Ca2Ni3IrSb4 (P-4m2) by r²SCAN -> formation enthalpy -0.5 eV/atom
NaMn2Sb3O6 (C2/m) by r²SCAN+U -> formation enthalpy -1.3 eV/atom
Ga4Ni4Ca (P42/nmc, #137) by r²SCAN -> formation enthalpy -0.4 eV/atom
NpAc5N6 (C2/m, #12) by r²SCAN -> formation enthalpy -1.3 eV/atom